First-principles data

cubic GaP, Caᵢ migration, path: the lowest for long-range travel, charge +2 / PBEsol (remark: not checked against measurements) / diffusion energy barrier 1.49 eV / ΔVm (> 0 if the migration barrier rises under compression) 6.0 Å³ / strain derivative of the migration barrier for biaxial strain in the (001) plane (tensile positive) -35 meV/% / min. dE_m/dε over orientations (uniaxial stress ∥ [110], tensile ε > 0) -69 meV/% / highest change in migration barrier per unit tensile strain over all orientations, uniaxial stress along [110] 35 meV/%
gas-phase dissociative ionization e⁻ + HfCl3(NMe2) → HfCl3 + NMe2⁺ (rearranged) + 2 e⁻ / ωB97M-V//ωB97X-D3(BJ) (remark: not checked against measurements) / thermochemical onset at 0 K 9.96 eV
clean (110) surface of tantalum, surface Ta atom (bonded to 10 Ta, and to 2 O of the adsorbate; 0.1 Å above the adsorbate-free surface's top heavy atom) beside intact adsorbed HCOOH, coverage = 0.81/nm2 / r²SCAN on r²SCAN+rVV10 geometries / ground-state QTAIM charge of Ta 0.28 e / Ta Bader charge (core-hole state, incl. hole charge) -0.39 e
reaction Si3H8* → SiH3SiH2* + SiH3* on Ru/Si-terminated CsCl-type RuSi(110) precovered with 2.1 tmm per nm², 0.97 nm² cell, tmm: trimethylenemethane / optB88-vdW//rev-vdW-DF2 (remark: the same calculation in rev-vdW-DF2 missed its lab check on clean surfaces' barriers; the barrier may be far too high, as the path may not begin at the reactant's lowest pose; the layer rearranges into a higher form than its reference, and a lower one may exist) / saddle-point energy with respect to the gaseous reactant -1.49 eV
GaSb (space group F-43m), in compression along [110], other stresses relaxed / r2SCAN / minimum phonon frequency over q-points commensurate with a small supercell at a compressive strain of 14% (excluding acoustic modes at Γ, imaginary given as negative) 1.21 THz
amorphous indium-gallium oxide (2:1 In:Ga), O atom (bonded to 1 In and 2 Ga; 3.25 Å from the defect) at interstitial H (charge -1; as H on metal; nearest metals In at 1.8 Å, In at 2.0 Å, In at 3.0 Å, In at 3.4 Å and Ga at 3.5 Å) / LAK on r²SCAN geometries (remark: such values missed their lab check; a learned potential made the glass; usually not the lowest form at this charge; includes a lasting rearrangement of the glass) / ¹⁷O quadrupolar coupling constant C_Q 4.67 MHz
α-Al₂O₃ (space group R3̄c), Ir_Al, charge -1, spin 1/2, about C1 symmetry, nucleus: O with 3 Al at 1.78 to 1.93 Å and 1 Ir at 2.27 Å, 2.27 Å from the atom with the most spin / HSE06 / ¹⁷O principal hyperfine coupling constant (smallest in magnitude) -89.9 MHz / ¹⁷O principal hyperfine coupling constant (middle by magnitude) -90.1 MHz / principal component of A(¹⁷O) with the largest absolute value -150 MHz / core spin-polarisation contribution to A_iso(¹⁷O) 15.2 MHz
hydroxylated m-HfO₂(1̄11) surface with 2.3 nm⁻² terminal and 2.3 nm⁻² bridging OH, reaction O-AlMe2* + H2O → O-AlMe(OH)* + CH4 (co-reactant's ligand exchange; following O-H* + AlMe3 → O-AlMe2* + CH4; the grafted Al is bonded to one O and one OH of the surface), lateral cell size 1.31 nm² / rev-vdW-DF2//r²SCAN+rVV10 (remark: not checked against measurements) / initial-state adsorption energy ΔE_ads (negative if energetically favourable) -1.28 eV / energy of reaction ΔEr (reactants and products both separated) -2.23 eV / energy of the adsorbed products relative to the separated reactants, prior to desorption -2.45 eV / gaseous product desorption energy 0.22 eV
Ir(CH₂CHCH₂)(CO)₃* → Ir(CH₂CHCH)(CO)₃* + H* on Ir(111) already carrying 5.6 × 10¹⁴ CO/cm², lateral cell area: 1.61 nm² / harmonic transition-state theory on r²SCAN+rVV10//rev-vdW-DF2 (remark: the same calculation in rev-vdW-DF2 missed its lab check on clean surfaces' barriers; the barrier may be far too high, as the path may not begin at the reactant's lowest pose; may be too fast, as any rise to the separated fragments isn't counted) / base-10 logarithm of the reaction probability per incident gas molecule at 300 °C, if not blocked by the layer 0.0
N on Si's site with added H near the interface of Si3N4 on Si(001), 9.0 Å into the Si from interface 2 / HISS (remark: one site in one model; shallow levels aren't counted; the passivant doesn't stay bonded at the defect) / charge state of lowest formation energy over the whole Si band gap 0.00 e
alpha-quartz SiO2 (space group P3221), Ir on Si's site, charge -1, spin 1, about C2 symmetry, nucleus: Si with 4 O at 1.60 to 1.63 Å, 3.03 Å from the atom with the most spin, mean of 2 alike / HSE06 / atomic spin population (Voronoi partitioning) 0.002 electrons / p contribution to the site's PAW-sphere spin magnetisation 0.001 electrons / d-projected spin magnetization within the atom's PAW sphere 0.002 electrons
interstitial O near the interface of amorphous Al2O3 on amorphous InGa3Zn2O8, 4.4 Å into the amorphous InGa3Zn2O8 from interface 1, bonded to 1 In + 2 O at charge +2, bonded to 1 Ga + 1 In + 1 Zn at charge -2, Fermi level at the VBM of amorphous InGa3Zn2O8, against O2 molecules / HISS (remark: one site in one model; its depth differs with its charge; not checked against measurements) / E_form(q = +2) -2.32 eV / E_form(q = +1) -0.90 eV